Simulation summary

## TlHSe (P-1)
PET-MAD-S 1.6+D3(BJ) (machine-learned potential) results
remark: without LO-TO splitting
highest zone-center phonon frequency: 4292 cm-1

## intermetallic MoCo (No. 123), (001) biaxial strain, ε = -2%
PET-OMat-S (machine-learned potential) results
remark: without LO-TO splitting
highest zone-center phonon frequency: 244 cm-1

## MnRh2Ga (Fm-3m), +1.5% uniaxial strain along [001]
MACE-MPA-0 (machine-learned potential) results
energy relative to the unstrained cell: 1.245 meV/atom
uniaxial stress, positive in tension: 1.843 GPa

## Sc2ZnSnO6 (R3)
HLE16 results
mean electronic relative permittivity: 4.156
long-wavelength refractive index (mean over directions): 2.039
birefringence (extraordinary less ordinary index): -0.055

## Li (Im-3m)
HSE12s results
theoretical band gap: 0.00 eV
experiment: band gap = 0 eV (bcc, a metal, no gap)

## Ga₅Si (gallium silicide) (No. 189)
PBEsol results
bulk modulus: 65 GPa

## V₂NbC₂ (vanadium niobium carbide) (No. 15)
rev-vdW-DF2 results
density of states within about 0.2 eV of the Fermi level: 0.554 states/eV per atom

## intermetallic Ti₂Ag (No. 139)
r2SCAN results
lowest optical phonon at the zone centre (negative if imaginary): 129.8 cm⁻¹